Simulation summary

Within r2SCAN meta-GGA, interstitial N in β-Si3N4 (space group P63/m) (net spin 1 μB at charge 0 and 0 μB at charge -1, in a metastable form at charge 0) is found to have a mass-weighted displacement ΔQ between the charge states (0/-1) of 2.30 amu^½ Å and a largest displacement of an atom between the charge states (0/-1) of 0.33 Å.
Within detailed balance with unit sticking on r²SCAN+rVV10//rev-vdW-DF2, cyclo-CH$_{2}$CH$_{2}$CH$_{2}$CHCH adsorbed on the Ni/Si-terminated NiSi(111) surface (remark: the same calculation in rev-vdW-DF2 missed its lab check on binding energies) is found to have a log10 of the desorption rate constant in s⁻¹ (200 °C) of -2.0, a log10 of the desorption rate constant in s⁻¹ (300 °C) of 1.5 and a log10 of the desorption rate constant in s⁻¹ (400 °C) of 4.0.
[Au(SO$_{4}$)(H$_{2}$O)]⁻ in aqueous solution (linear, singlet, ligand bound by 1 sulfuryl O; ligand, in any protonation state: sulfate) was studied in B3LYP-D4/C-PCM with no outer waters, where its highest harmonic wavenumber equals 3777 cm-1.
the reaction Ir(MeCp)(chd)(g) + 12 HCOOH(g) → Ir(s) + 24 CO(g) + 39/2 H2(g) (chd: 1,3-cyclohexadiene) was studied in r²SCAN+rVV10//rev-vdW-DF2 (remark: this method missed its lab check, putting depositions too far uphill), where its electronic reaction energy equals 31.45 eV, its reaction free energy with each gas at 1 bar (200 °C) equals 6.06 eV, its reaction free energy with each gas at 1 bar (300 °C) equals 1.83 eV and its reaction free energy with each gas at 1 bar (400 °C) equals -2.43 eV.
Within transition-state theory on rev-vdW-DF2//r²SCAN+rVV10, the reaction [CH3S]* + HfCl4 → Cl* + [CH3S]HfCl3 at a full inhibitor layer of methanethiol (bound by MeSH → CH3S* + ½ H2; 6.1 per nm²), less one molecule per cell, on clean (111) surface of copper (10 Pa gas pressure, 1.48 nm² cell) (remark: not checked against measurements; no saddle was found; the products lie above the transition state; with estimated vibrations) is found to have a log10 of the reaction probability per collision (250 °C) of -4.7.
Within HSE06 hybrid DFT, the V$_\text{B}$-H$_\text{i}$ associate in hexagonal BN (at the measured lattice, charge -2, C1 symmetry, local vibrational mode: the only one, mainly a stretch of N-H) (remark: the structure may be metastable in r2SCAN; rough, as the stretch pulls hard on its neighbours) is found to have a harmonic wavenumber of 2833 cm-1.
H_i defect in amorphous In-Ga-Zn oxide, cation ratio In:Ga:Zn = 3:2:1 (sample #1 (174 atoms), Fermi level at the CBM, relative to ½H$_{2}$) was studied in HSE06 hybrid DFT (remark: a learned potential made the glass; not checked against measurements; includes a lasting rearrangement of the glass), where its formation energy at the most stable site (charge -1, as a hydroxyl beside two trapped electrons) equals -0.06 eV.
N on O's site in rutile SnO2 (space group P42/mnm) (in its lowest form at each charge) was studied in HSE06 hybrid DFT (remark: the supercell may bias an open shell's anisotropy; not checked against measurements), where its slope of the formation energy with tensile biaxial strain in the (001) plane (charge 0) equals -47 meV/% and its slope of the formation energy with tensile strain under uniaxial stress along [100] (charge 0) equals -10 meV/%.
Within DFT (PBEsol), O-deficient, Mg-doped monoclinic ZrO$_{2}$ (P21/c), 6.25% of cation sites holding Mg and 3.12% of O sites empty for charge neutrality (zero pressure, one Zr$_{30}$Mg$_{2}$O$_{62}$ SQS) is found to have a mean static permittivity (at fixed strain) of 19.6, a lowest principal static permittivity (at fixed strain) of 16.9, a middle principal static permittivity (at fixed strain) of 20.4 and a highest principal static permittivity (at fixed strain) of 21.5.
Within r²SCAN with semicore states, a Ga atom (bonded to 5 O at 1.85 to 2.06 Å) in underdense amorphous InGaZnO$_{4}$ of density 4.75 g/cm³ (melt-quench model no. 7, without defects) (remark: such values missed their lab check; a learned potential made the glass) is found to have a quadrupole coupling C_Q of ⁷¹Ga of 8.7 MHz.
Within HSE06-D3(BJ)//r²SCAN+rVV10, the reaction Hf* + 4 F* + 3 HNMe2(g) → Hf vacancy + HfF(NMe2)3(g) + 3 HF(g) at a top Hf atom (originally bonded to 5 F and 1 O) on amorphous HfO2 with 6.7 F per nm² (1.19 nm² cell) (remark: r2SCAN+rVV10 missed its lab check on which materials etch; one patch of a glass that a learned potential made; the surface is metastable, as it has a lower form) is found to have an overall reaction energy per atom removed of 7.25 eV.
wurtzite-structure ZnO with 41.7% of its cation sites occupied by Ca (0 GPa, Zn$_{28}$Ca$_{20}$O$_{48}$ quasirandom supercell, single configuration, one polar domain) was studied in DFT-LDA (remark: not checked against measurements), where its piezoelectric constant e33 equals 2.42 C/m², its piezoelectric constant e31 equals -0.66 C/m², its piezoelectric constant e15 equals -0.34 C/m² and its piezoelectric constant e31,f of a clamped film equals -3.27 C/m².
An In atom (with a share of the trapped electrons; neighbours O at 2.16, 2.20, 2.24, 2.25 and 2.30 Å; nearest metal Ga at 2.95 Å; 3.12 Å from the defect) at an O vacancy holding one H (charge -1; as H on metal; the missing O was bonded to 1 In and 2 Ga; nearest metals Ga at 1.9 Å, Ga at 2.0 Å, In at 2.2 Å, In at 3.1 Å and Ga at 3.2 Å) in amorphous InGaO_x (In/Ga = 1/1) was studied in LAK on r²SCAN geometries (remark: such values missed their lab check, which had only other elements; a learned potential made the glass; it may ionize in a larger cell; metals trap two of the electrons, and in HSE06 such forms are almost never as stable as charge +1), where its quadrupole coupling C_Q of ¹¹⁵In equals -155 MHz and its field-gradient asymmetry η equals 0.41.
Within harmonic transition-state theory on rev-vdW-DF2, AlClI$_{2}$* → AlClI* + I* on Al/Ir-terminated IrAl(110) (remark: this method missed its lab check on barriers) is found to have a log10 of the forward rate constant in s⁻¹ (200 °C) of 12.1, a log10 of the forward rate constant in s⁻¹ (300 °C) of 12.1, a log10 of the forward rate constant in s⁻¹ (400 °C) of 12.2, a log10 of the backward rate constant in s⁻¹ (300 °C, per site at unit coverages) of 11.7 and a log10 of the reaction probability per collision from the gas (300 °C) of 0.0.
Within RPBE, a lone Co ad-atom on Mo(110) (remark: the same calculation in r2SCAN+rVV10 missed its lab check on metal adatoms; functionals disagree on its spin) is found to have an adsorption energy from the free atom (negative if bound) of -3.942 eV.
gaseous ScCl3(AsH3)⁻ (doublet, anion of: (arsine)trichloroscandium) was studied in ωB97X-D3(BJ), where its Hirshfeld spin population on the arsine ligand equals 0.11.
The reaction Cd* + 2 F* + Al(CH3)3(g) → Cd vacancy + CdF(CH3)(g) + AlF(CH3)2(g) at a top Cd atom (originally bonded to 7 F) on (111) CdF$_{2}$ (1.50 nm² supercell) was studied in HSE06-D3(BJ)//r²SCAN+rVV10 (remark: r2SCAN+rVV10 missed its lab check on which materials etch), where its overall reaction energy per atom removed equals 2.53 eV.
Within scalar-relativistic MP2, a free pair of neutral nitrogen atoms (lowest state found, E(AB) − E(A) − E(B)) (remark: not checked against measurements) is found to have an interaction energy (0.7 Å apart) of 24.17 eV, an interaction energy (0.8 Å apart) of 4.286 eV, an interaction energy (0.9 Å apart) of -5.172 eV and an interaction energy (1 Å apart) of -9.073 eV.
Within PBEsol + non-self-consistent spin-orbit coupling on rescaled r²SCAN geometries, a free-standing 0.9 nm thick (0001) film of Pd2Si (space group P-62m) (5 atomic layers, both faces Pd/Si-terminated and cut 1.75 Å above the next Pd/Si layer, 300 K, current along [11-20]) (remark: not checked against measurements) is found to have a ballistic conductance per width (Fermi level shifted by -0.2 eV) of 4.45 G₀/nm, a ballistic conductance per width (Fermi level shifted by -0.1 eV) of 3.39 G₀/nm, a ballistic conductance per width (Fermi level shifted by +0.1 eV) of 4.24 G₀/nm and a ballistic conductance per width (Fermi level shifted by +0.2 eV) of 4.28 G₀/nm.
Within ωB97M-V/C-PCM//B3LYP-D4, the aqueous cleavage of the Si-H bond of SiH2(SiH3)-H (a cluster model of silicon) by OH⁻ (3 further explicit waters, etchant at 1 mol/L, associative path) (remark: this method missed its lab check; the change with temperature is unreliable) is found to have a log10 of the Eyring rate per bond in s⁻¹ (80 °C, 1 mol/L of etchant) of 2.1.
Within harmonic transition-state theory on optB88-vdW//rev-vdW-DF2, CH$_{3}$CH* → CH$_{2}$CH* + H* on the Si-terminated CoSi$_{2}$(111) surface (remark: the same calculation in rev-vdW-DF2 missed its lab check on barriers) is found to have a log10 of the forward rate constant in s⁻¹ (200 °C) of 1.4, a log10 of the forward rate constant in s⁻¹ (300 °C) of 3.4, a log10 of the forward rate constant in s⁻¹ (400 °C) of 4.8 and a log10 of the backward rate constant in s⁻¹ (300 °C, per site at unit coverages) of 3.9.
the TS for the homogeneous vapor-phase exchange of ligands that converts RhF6 and AlCl3 into RhClF5 and AlCl2F (quartet path, step 2 of 2) was studied in ωB97X-D3(BJ), where its magnitude of the imaginary frequency equals 143 cm-1, its F-Al distance (additional bond between the two reactants) equals 1.78 Å, its F-Al Mayer bond order (additional bond between the two reactants) equals 0.64, its total Hirshfeld charge on the first reactant's atoms equals -0.19 e and its net spin population on the first reactant's atoms equals 1.91.
Within r²SCAN+rVV10, wz-AlN:Sr,Ge with 4.17% Sr and 4.17% Ge as percentages of all cation sites (zero pressure, one Al$_{44}$Sr$_{2}$Ge$_{2}$N$_{48}$ SQS) (remark: this method missed its lab check) is found to have an electromechanical coupling kt² of 6.4 %.
gaseous GaCl2I (name: dichloroiodogallium) was studied in ωB97M-V//ωB97X-D3(BJ), where its I 5p share of the orbital emptied by vertical ionization equals 93 %, its Cl 3p share of the orbital emptied by vertical ionization equals 5 % and its root-mean-square radius of the orbital emptied by vertical ionization equals 1.6 Å.